* Sc8Li3Mg (Cm): r2SCAN+D3(BJ) formation energy 0.09 eV per atom
* Pt2TaS3Te3 (Cm, No. 8): r2SCAN+D3(BJ)+SOC (remark: doubtful: it includes the strain energy of another functional's geometry) formation energy -0.51 eV per atom
* SnAu2Sb (R-3m, No. 166): r2SCAN+rVV10 formation energy -0.05 eV per atom
* Pb3CdTeSSe2 (Amm2, No. 38): SevenNet-0 (machine-learned potential) formation energy -0.48 eV per atom
* Ag2AuZr (I-4m2, No. 119): r2SCAN+SOC formation energy -0.24 eV per atom
* AuCu2Pt6La3 (C2/m, No. 12): HSE formation energy -0.76 eV per atom
* ordered Sc0.6Al0.4N (Immm, No. 71): r²SCAN formation energy -1.84 eV per atom
* NaKSeS (P3m1): PET-MAD-S 1.6 (machine-learned potential) formation energy -0.98 eV per atom
* BN (P-6m2, No. 187): r2SCAN+rVV10 formation energy -1.41 eV per atom [observed: BN (phase not stated): formation enthalpy -254.4 kJ/mol (298 K)]
* TaHfWC3 (Imm2, No. 44): PET-OMAD-S (machine-learned potential) formation energy -0.54 eV per atom
* PdTeSe (Pmn21): optB86b-vdW formation energy -0.26 eV per atom
* Ca2S3O3 (C2, No. 5): BEEF-vdW formation energy -1.49 eV per atom
* VMoS3Te (P3m1, No. 156): LDA formation energy -0.98 eV per atom
* ordered Sn0.6Ge0.4 (R3m, No. 160): HSE formation energy 0.05 eV per atom
* Na2ZnSiTe4 (I-4): SCAN+rVV10 formation energy -0.54 eV per atom
* Ir2Mg (Fd-3m, No. 227): optB86b-vdW formation energy -0.16 eV per atom
* SrSc2Te4 (P2/m): GGA-PBEsol formation energy -1.35 eV per atom
* ordered RbGaSe0.5Te1.5 (C2, No. 5): GGA-PBEsol formation energy -0.70 eV per atom
* SnNaKF6 (P312, No. 149): MS1 formation energy -2.72 eV per atom
* K2Li2ZrTe4 (C222): r2SCAN+D3(BJ)-ATM formation energy -1.19 eV per atom
* ordered In0.25Ga0.75P0.75As0.25 (Cm, No. 8): LDA formation energy -0.32 eV per atom
* ordered Al0.8Ga0.2 (I4/m, No. 87): LDA formation energy 0.01 eV per atom
* RuTa3 (Pm-3n, No. 223): PET-MAD-S 1.6 (machine-learned potential) formation energy -0.22 eV per atom
* GaCd3Au4Mg4 (P-43m, No. 215): r²SCAN formation energy -0.36 eV per atom
* ZrHfN2Se (C2/m, No. 12): HSE formation energy -1.78 eV per atom
* CdSiN2 (I-42d, No. 122): MS0 formation energy -0.57 eV per atom
* AlLiCa (P-62m, No. 189): LDA formation energy -0.08 eV per atom
* ZnGa2GeN4 (I-4, No. 82): LDA formation energy -0.67 eV per atom
* Al2MgS4 (R-3m, No. 166): rev-vdW-DF2 formation energy -1.33 eV per atom
* BiSb3S4O4 (Amm2, No. 38): r²SCAN formation energy -0.76 eV per atom
* Cu2BaP2 (I4/mmm, No. 139): r²SCAN formation energy -0.64 eV per atom
* MoRb2Cl4Br2 (I4/mmm, No. 139): LDA formation energy -1.74 eV per atom